Computed values

LaPtAs (P63/mmc), neutral La vacancy (site 1 of 2), 36-atom cell, from the pure elements | MS1 (remark: doubtful: it includes the strain energy of another functional's geometry) | formation energy 4.87 eV
tetragonal Li2HOCl (P4mm), neutral H vacancy, supercell size: 40 atoms, reference: pure elements | r²SCAN+D4 (remark: doubtful: it includes the strain energy of another functional's geometry) | formation energy 2.73 eV